DFT results

At the r2SCAN level, Y$_{3}$PtIn$_{3}$Sn$_{2}$ (space group P-62m) shows a C$_{11}$ of 96.0 GPa, a C$_{12}$ of 70.7 GPa, a C$_{13}$ of 45.9 GPa, a C$_{33}$ of 133 GPa and a C$_{44}$ of 45.0 GPa.
At the r2SCAN level, YRu$_{4}$As$_{12}$ (space group Im-3) shows a C$_{11}$ of 251 GPa, a C$_{12}$ of 79.6 GPa and a C$_{44}$ of 70.3 GPa.
At the r²SCAN+U level, MnZr(BO$_{3}$)$_{2}$ (space group R-3) shows a C$_{11}$ of 296 GPa, a C$_{12}$ of 111 GPa, a C$_{13}$ of 94.6 GPa, a C$_{33}$ of 175 GPa, a C$_{44}$ of 55.4 GPa and a C$_{14}$ of 20.1 GPa.
At the r2SCAN level, Mg$_{12}$ZnGa$_{3}$ (space group P4/mmm) shows a C$_{11}$ of 73.5 GPa, a C$_{12}$ of 34.6 GPa, a C$_{13}$ of 33.3 GPa, a C$_{33}$ of 74.1 GPa, a C$_{44}$ of 31.0 GPa and a C$_{66}$ of 30.6 GPa.
At the r2SCAN level, Ca2Ni2In (space group C2/c) shows a C$_{44}$ of 25.8 GPa, a C$_{55}$ of 32.9 GPa, a C$_{66}$ of 28.9 GPa, a C$_{15}$ of -11.4 GPa, a C$_{25}$ of -1.4 GPa and a C$_{35}$ of -2.3 GPa.
According to r2SCAN, ScZr$_{3}$ (space group Pmm2) has a C$_{11}$ of 153 GPa, a C$_{12}$ of 52.0 GPa, a C$_{13}$ of 48.0 GPa, a C$_{22}$ of 153 GPa, a C$_{23}$ of 52.5 GPa and a C$_{33}$ of 151 GPa.
At the r2SCAN level, Ta$_{2}$FeNi$_{9}$ (space group P4/mmm) shows a C$_{11}$ of 317 GPa, a C$_{12}$ of 189 GPa, a C$_{13}$ of 187 GPa, a C$_{33}$ of 302 GPa, a C$_{44}$ of 111 GPa and a C$_{66}$ of 106 GPa.
According to r2SCAN, AuIrSe4 (space group P2/m) has a C$_{46}$ of -9.7 GPa.